## InGaZnO₄ quenched into the amorphous state at 3 K ps⁻¹, Ga atom (bonded to 5 O; 3.37 Å from the defect) at an O vacancy with one H 2.2 Å away (charge -1; as H on metal; the missing O was bonded to 1 In, 1 Ga and 2 Zn; the metals nearest to the vacant site are Ga at 1.7 Å, Zn at 1.8 Å, Zn at 2.3 Å, In at 2.4 Å and Zn at 2.9 Å)
r²SCAN results
remark: such values missed their lab check; a learned potential made the glass; metals trap two of the electrons, and in HSE06 such forms are almost never as stable as charge +1
⁷¹Ga quadrupolar coupling constant C_Q: -5.2 MHz
quadrupolar asymmetry: 0.44